[PET-OMAD-S (machine-learned potential)] TeSe5 [C2]: bulk modulus B0 = 29 GPa
[GGA-PBEsol] K₂SCl₆ [C2/m]: bulk modulus B0 = 16 GPa
[PET-OMAD-S (machine-learned potential)] GaAlIn₂SbAs₃ [Pmm2]: bulk modulus B0 = 55 GPa
[PET-OMat-S (machine-learned potential)] CaLaAuNi intermetallic [Amm2]: bulk modulus B0 = 48 GPa
[GGA-PBEsol] AlPSe₄ [I-4]: bulk modulus B0 = 21 GPa
[PET-OMAD-S (machine-learned potential)] Ba₂Te₂Se₃S [Fmm2]: bulk modulus B0 = 38 GPa
[GGA-PBEsol] FePd2Al3 [P-3m1] (remark: not the ground state): bulk modulus B0 = 161 GPa
[MACE-MPA-0 (machine-learned potential)] Mg₃CdGe₈ (magnesium cadmium germanide) [R-3m]: bulk modulus B0 = 50 GPa
[GGA-PBEsol] PdAuAg intermetallic [I4mm]: bulk modulus B0 = 164 GPa
[GGA-PBEsol] CaMgGe [P4/nmm]: bulk modulus B0 = 48 GPa
[MACE-MPA-0 (machine-learned potential)] BeCd₄S₅ (beryllium cadmium sulfide) [I-4]: bulk modulus B0 = 55 GPa
[GGA-PBEsol] Pt₃Ni₂In intermetallic [P4/mmm]: bulk modulus B0 = 218 GPa